NaGe10MoTe8Se4 (P3m1) by r2SCAN+rVV10 → energy of formation -0.17 eV/atom
AuAlTe₂ (#122) by r2SCAN+rVV10 → energy of formation -0.30 eV/atom
TlF₃ (#62) by r2SCAN → energy of formation -2.01 eV/atom; vs experiment: formation enthalpy = -136.9 kcal/mol (298 K)
Ta2CSb2 (P-3m1) by r2SCAN → energy of formation -0.33 eV/atom
CuGePSe (#29) by r2SCAN → energy of formation -0.22 eV/atom
K₃Ti₈Sb₆Te₄ (#166) by r2SCAN+rVV10 → energy of formation -0.71 eV/atom
Pt₄CuAg₃ (#10) by r2SCAN+rVV10 → energy of formation -0.09 eV/atom
SmCu(CN₂)₂ (#166) by r2SCAN → energy of formation -0.41 eV/atom
W₃N₄ (#220) by HSE06 → energy of formation 0.47 eV/atom
Ba3Y4O9 (R32) by r2SCAN → energy of formation -3.46 eV/atom
Cu2MoTe4 (I-42m) by r2SCAN → energy of formation -0.15 eV/atom
Na6Mg3Si4Se12 (P2) by r2SCAN+rVV10 → energy of formation -1.10 eV/atom
Li₄TaNb₃O₁₂ (#146) by HSE06 → energy of formation -2.69 eV/atom
CsCuCd2Ga6Sn8Te8 (R-3m) by r2SCAN+rVV10 → energy of formation -0.23 eV/atom
CsSc₂Se₃ (#164) by r2SCAN → energy of formation -1.83 eV/atom
Li₃Fe₄Ir₈Si (#221) by r2SCAN → energy of formation -0.28 eV/atom
GeSi₃H₂Cl₂ (#6) by r2SCAN → energy of formation -0.37 eV/atom
Ta3Fe4AlSb2 (Imm2) by r2SCAN → energy of formation -0.09 eV/atom
Ba₃CrO₅ (#123) by r2SCAN → energy of formation -2.71 eV/atom
tetragonal LaVO4 (I41/amd) by PBE0 → energy of formation -3.19 eV/atom
AgZn₂AlTe₄ (#121) by HSEsol → energy of formation -0.52 eV/atom
K₄IrCuSn₉ (#129) by r2SCAN+rVV10 → energy of formation -0.17 eV/atom
TiOsIrGa (#216) by r2SCAN → energy of formation -0.73 eV/atom
Li2Pt4GeSi (P4/mmm) by r2SCAN+rVV10 → energy of formation -0.69 eV/atom